Computed values

DFT-PBEsol gives tetragonal Ta₂NbWGe₂Si₆ in I4mm, tetragonal (remark: doubtful) an energy of mixing from TaWGeSi3 and TaNbGeSi3 in the P4mm structure of -3.134 meV/atom.